[r2SCAN+rVV10] a-HfO2 (6.7 F/nm²), surface Hf atom (bonded to 4 O and F, and to 2 F of the adsorbate; 3.3 Å below the adsorbate-free surface's top heavy atom) beside reacted NF3 (split into NO (with O from the slab, with no bond to the surface) and 3 × F (on Hf)), θ = 0.84 nm⁻² (remark: one small patch, and a learned potential made the glass; the surface is metastable, as it has a lower form; other products may be lower): shortest Hf-O bond distance = 2.04 Å, longest Hf-O bond distance = 2.11 Å, r(Hf-F) = 2.04 Å, shortest surface–adsorbate Hf–F distance = 2.03 Å, d_max(Hf–F) to the adsorbate = 2.72 Å
[DFT-HSE06] tetragonal TiPbO3 (P4mm, tetragonal), silver at an interstitial site (Ag_i) (remark: a further charge may be stable; a lower state may be missing; this method missed its lab check): max. stable charge state q = 3 e, q_min (lowest stable charge state) = 0.00 e